DFT results

compound; system; functional; remark; result
clean Mo(110); "C atom (bonded to 3 H and N; one of 2 alike) of intact adsorbed HNMe2, coverage 0.89 per nm²"; RPBE ΔSCF on r²SCAN+rVV10 geometries; its lab check passed, but had no case like this; core-level C 1s binding energy (from the Fermi level, calibrated to one measured line) 285.84 eV
bare α-Al2O3(0001); "C atom (bonded to 3 H and Si; one of 3 alike) of intact adsorbed SiHMe3, coverage 0.73 per nm²"; PBEsol ΔSCF on r²SCAN+rVV10 geometries; "its lab check passed, but had no case like this; at best metastable, as a reacted form is lower"; core-level C 1s binding energy (from the vacuum level of the adsorbate-free surface, calibrated to one measured line) 289.62 eV
amorphous HfO2 with 6.7 OH per nm²; C atom (bonded to 3 F and C) of intact adsorbed CF3COOH, coverage 0.84 per nm²; PBEsol ΔSCF on r²SCAN+rVV10 geometries; "its lab check passed, but had no case like this; one small patch, and a learned potential made the glass; at best metastable, as a reacted form is lower; a bond of the surface opens"; core-level C 1s binding energy (from the vacuum level of the adsorbate-free surface, calibrated to one measured line) 296.43 eV
(10-10)-oriented AlN whose outermost Al atoms each carry one NH2 and whose outermost N atoms each carry one H; "C atom (in C3H9AlNO; bonded to H, O and 2 C) of the adsorbed product of the step N-AlMe(OiPr)* + NH3 → N-Al(NH2)(OiPr)* + CH4 (earlier: AlMe2(OiPr) monomer binds at N-H and loses Me as CH4), coverage 1.08 per nm²"; HSE06 ΔSCF on r²SCAN+rVV10 geometries; "its lab check passed, but had no case like this; the product may have lower forms"; core-level C 1s binding energy (from the vacuum level of the adsorbate-free surface, calibrated to one measured line) 291.00 eV